| crystal | symmetry | system | method | result | experiment |
|---|---|---|---|---|---|
| SrMgAgSn₂ | I4̄m2 | uniaxially strained by -1.5% along [001] | SevenNet-l3i5 (machine-learned potential) | lowest optical phonon at the zone centre (negative if imaginary) 11.43 cm⁻¹ | - |
| anhydrite (calcium sulfate) | - | uniaxially strained by -1.6% along [100] | GGA-PBEsol | lowest optical phonon at the zone centre (negative if imaginary) 61.72 cm⁻¹; mean lattice thermal conductivity at 300 K 5.143 W/(m K); mean lattice thermal conductivity at 300 K with a single isotope of each element 5.180 W/(m K) | CaSO4 (anhydrite, Cmcm): thermal conductivity 4.76 W/(m K) (polycrystal, 298 K, mineral aggregate, average over orientations) |
| BaCaBiF | P4/nmm | - | GGA-PBEsol | lowest optical phonon at the zone centre (negative if imaginary) 42.57 cm⁻¹ | - |
| MgCdO2 | R3m | +3.6% biaxial strain in the (0001) plane | r²SCAN | lowest optical phonon at the zone centre (negative if imaginary) 101.3 cm⁻¹; mean lattice thermal conductivity at 300 K 19.95 W/(m K); lattice thermal conductivity across the c axis at 300 K 22.65 W/(m K); mean lattice thermal conductivity at 300 K with a single isotope of each element 21.21 W/(m K) | - |
| Ta₂CrIr | P4/mmm | - | optB88-vdW | lowest optical phonon at the zone centre (negative if imaginary) 102.9 cm⁻¹ | - |
| Cd₂PtO₄ | Pbam | cell parameters taken from Ca₂PtO₄ | HSE | lowest optical phonon at the zone centre (negative if imaginary) 65.63 cm⁻¹ | - |
| TiNb₂Mo₃ | Cmm2 | (100) in-plane biaxial strain of +3.6%, no out-of-plane cell relaxation | GGA-PBEsol | lowest optical phonon at the zone centre (negative if imaginary) 60.88 cm⁻¹ | - |
| TiZnAl | P6̄m2 | - | SevenNet-l3i5 (machine-learned potential) | lowest optical phonon at the zone centre (negative if imaginary) 132.1 cm⁻¹ | - |
| CaRhNiSi2 | I-4m2 | +2.4% uniaxial strain along [110], other dimensions held | SevenNet-l3i5 (machine-learned potential) | lowest optical phonon at the zone centre (negative if imaginary) 122.2 cm⁻¹ | - |
| TiRh₂Ge₂ | I4/mmm | +3% equibiaxial strain in (001) | GGA-PBEsol | lowest optical phonon at the zone centre (negative if imaginary) 47.17 cm⁻¹ | - |
| O | Cmcm | - | rVV10 | lowest optical phonon at the zone centre (negative if imaginary) 100.6 cm⁻¹ | - |
| TaW₂ReP₄ | P6̄m2 | - | PET-OMat-S (machine-learned potential) | lowest optical phonon at the zone centre (negative if imaginary) 89.18 cm⁻¹ | - |
| CaRuNiO₆ | P312 | - | MACE-MPA-0 (machine-learned potential) | lowest optical phonon at the zone centre (negative if imaginary) 112.3 cm⁻¹ | - |
| ZrNi₂Si₂ | I4/mmm | - | HSE12s | lowest optical phonon at the zone centre (negative if imaginary) 176.1 cm⁻¹ | - |
| ZnRh2 | Fd-3m | - | GGA-PBEsol | lowest optical phonon at the zone centre (negative if imaginary) -129.1 cm⁻¹ | - |
| monoclinic Ba₂BiTaO₆ | - | uniaxially strained by -2% along [001] | GGA-PBEsol | lowest optical phonon at the zone centre (negative if imaginary) 46.75 cm⁻¹; mean electronic relative permittivity 5.667; long-wavelength refractive index (mean over directions) 2.381 | - |